[r2SCAN] orthorhombic NaMn2N3 (#36): shear modulus μ = 43 GPa, E = 116 GPa
[r2SCAN] tetragonal Ni5Cu4 (#139): shear modulus μ = 77 GPa, E = 204 GPa
[PBEsol] cubic BaRuGa3 (#221): shear modulus μ = 47 GPa, E = 119 GPa
[r2SCAN] monoclinic Sc5GeSe5 (#12): shear modulus μ = 50 GPa, E = 123 GPa
[r2SCAN] orthorhombic ZrNbP (#62): shear modulus μ = 107 GPa, E = 267 GPa
[r2SCAN] monoclinic Sr5FeMo4O15 (#12): shear modulus μ = 91 GPa, E = 235 GPa
[r2SCAN] monoclinic Cd2Si(P2O7)2 (#15): shear modulus μ = 35 GPa, E = 85 GPa
[r²SCAN+rVV10] LiScSb (P4/nmm): shear modulus μ = 44 GPa, E = 106 GPa
[r²SCAN+rVV10] monoclinic Ba2AlSe4 (#14): shear modulus μ = 17 GPa, E = 44 GPa
[r²SCAN+rVV10] tetragonal YZn3Ga (#107): shear modulus μ = 51 GPa, E = 128 GPa
[r2SCAN] TiCo5 (Cmmm): shear modulus μ = 81 GPa, E = 214 GPa
[r2SCAN] LaVO4 (P21/c): shear modulus μ = 43 GPa, E = 112 GPa
[r2SCAN] monoclinic Y3FeGe3 (#12): shear modulus μ = 60 GPa, E = 145 GPa
[r2SCAN] SrZn11 (I41/amd): shear modulus μ = 59 GPa, E = 143 GPa
[r2SCAN] GdPt2Sn (P63/mmc): shear modulus μ = 52 GPa, E = 138 GPa
[r²SCAN+rVV10] monoclinic Tl3BiTe (#11): shear modulus μ = 9 GPa, E = 25 GPa